DFT results

crystal & space group & system & method & result \\
\hline
ZrTiSi2 & Pmn21 & +1% biaxial strain in the (001) plane, other dimensions held & LDA & electronic DOS in a window of about ±0.2 eV centered on the Fermi energy 0.296 states/eV per atom \\
trigonal TaVCrC & P$\bar{3}$m1, no. 164 & - & PBE & electronic DOS in a window of about ±0.2 eV centered on the Fermi energy 0.715 states/eV per atom \\
cubic FeSi$_{2}$ & Fm$\bar{3}$m, no. 225 & - & PBE & electronic DOS in a window of about ±0.2 eV centered on the Fermi energy 0.840 states/eV per atom; average v$_{F}$ 4.169 10⁵ m/s; electron spin polarization in an energy window around E$_{F}$ -4.64 %; maximum spin magnetic moment on a single atom 0.236 Bohr magnetons; structural energy difference relative to the P4/mmm form 124.9 meV atom⁻¹ \\
VS$_{2}$ & - & 2D slab, in-plane uniaxial ε = +3%, ⊥ shortest lattice translation & RPBE & electronic DOS in a window of about ±0.2 eV centered on the Fermi energy 0.274 states/eV per atom; electron spin polarization in an energy window around E$_{F}$ -13.06 %; maximum spin magnetic moment on a single atom 0.893 Bohr magnetons \\